Mn3Co6Ga2Si [I4/mmm, tetragonal]
functional: PW91
net magnetic moment: 1.09 μB per atom

MnP [Pnma], on the lattice of MnAs
functional: PBEsol
net magnetic moment: 0.80 μB per atom
measured: unstrained MnP (Pnma): saturation moment per atom 0.645 μB (0 K)